Calculated properties

rev-vdW-DF2 run on Mg3CdSe4 (P-43m) finished: hole mass (harmonic mean over directions) = 0.381 m_e
WC run on rock salt BaSe (Fm-3m), at 1.5 GPa finished: hole mass (harmonic mean over directions) = 0.444 m_e
DFT (LDA) run on Cu3AlRh2O6 (C2/m) (remark: doubtful) finished: hole mass (harmonic mean over directions) = 2.184 m_e
DFT-PBE run on NaH (Fm-3m) finished: hole mass (harmonic mean over directions) = 1.482 m_e, shear modulus (Hill average) = 19.32 GPa, Young's modulus (Hill average) = 45.41 GPa, elastic constant C11 = 43.98 GPa, elastic constant C12 = 12.98 GPa, elastic constant C44 = 22.38 GPa
DFT-PBEsol run on MgGeO2 (R-3m) finished: hole mass (harmonic mean over directions) = 0.489 m_e, shear modulus (Hill average) = 63.78 GPa, Young's modulus (Hill average) = 165.8 GPa, elastic constant C11 = 215.4 GPa, elastic constant C12 = 78.63 GPa
DFT (LDA) run on YAlN2 (P3m1), +2% biaxial strain in the (0001) plane (remark: doubtful) finished: hole mass (harmonic mean over directions) = 2.240 m_e
DFT-PBE run on magnesite (MgCO3) (R-3c) finished: hole mass (harmonic mean over directions) = 3.341 m_e
LDA+SOC run on InAl2BN4 (P-42m), +2% uniaxial strain along [001] finished: hole mass (harmonic mean over directions) = 0.556 m_e